Computed values

HSE06 gives manganese on a lattice site in diamond (carbon) (charge 0, spin 1/2, about D2d symmetry, nucleus: Mn with 12 C at 1.76 to 2.57 Å, part of the defect and with the most spin) (remark: transition-metal guests' couplings missed their lab check; the orbital term is left out, and may be large) a manganese-55 hyperfine tensor eigenvalue closest to zero of -161 MHz, a ⁵⁵Mn A-tensor principal component (middle by magnitude) of -161 MHz, an A(⁵⁵Mn) principal value of largest magnitude of 242 MHz and a ⁵⁵Mn A_iso (core-polarisation contribution) of -260 MHz.
HSE06 gives a manganese interstitial paired with gallium on a lattice site in diamond cubic silicon (charge 0, spin 2, about Cs symmetry, nucleus: Mn with 9 Si at 2.45 to 2.80 Å and 1 Ga at 2.49 Å, part of the defect and with the most spin) (remark: transition-metal guests' couplings missed their lab check; the orbital term is left out, and may be large) a manganese-55 hyperfine tensor eigenvalue closest to zero of -93.4 MHz, a ⁵⁵Mn A-tensor principal component (middle by magnitude) of -106 MHz, an A(⁵⁵Mn) principal value of largest magnitude of -130 MHz and a ⁵⁵Mn A_iso (core-polarisation contribution) of -237 MHz.